Calculated properties

compound; symmetry; system; functional; result
monoclinic Cl3 Li2 N3 Na1 Sc3; Cm; -; PET-MAD-S 1.6 (machine-learned potential); incompressibility 69 GPa
orthorhombic strontium zirconium oxide; Pnma; (100) surface, 8.8 Å film; PBE; ionization potential (IP) 5.7 eV